Computed values

Compound	Case	Method	Remark	Electron binding energy of occupied level 26, numbered downward from the highest with degenerate levels taken together [eV]	Electron binding energy of occupied level 27, numbered downward from the highest with degenerate levels taken together [eV]
gaseous GaCl2(OPh)	name: dichloro(phenoxo)gallium	G0W0@ωB97X-D3(BJ)//ωB97X-D3(BJ)	not checked against measurements	28.1	31.7